Computed values

Q: What does harmonic transition-state theory on r2SCAN+rVV10//rev-vdW-DF2 give for the elementary step MoO2(NH3)* → MoO(NH3)* + O* on β-Mo2N(001) (Mo/N termination) (remark: the same calculation in rev-vdW-DF2 missed its lab check on barriers)?
A: The log10 of the forward rate constant in s⁻¹ (200 °C) is -4.1, the log10 of the forward rate constant in s⁻¹ (300 °C) is -1.2, the log10 of the forward rate constant in s⁻¹ (400 °C) is 0.8 and the log10 of the backward rate constant in s⁻¹ (300 °C, per site at unit coverages) is 10.6.

Q: What does PBEsol + Landauer transport give for the fcc Cu bicrystal boundary of Σ3 asymmetric tilt type, (110)∥(114), tilt axis [1-10] (remark: the same calculation in r2SCAN missed its lab check)?
A: The specific resistance is 0.0963 fΩ m², the mean electron reflection probability (incident from the (110) grain) is 11.5 %, the mean electron reflection probability (incident from the (114) grain) is 8.51 % and the Landauer conductance per area is 1.039 ×10¹⁵ S/m².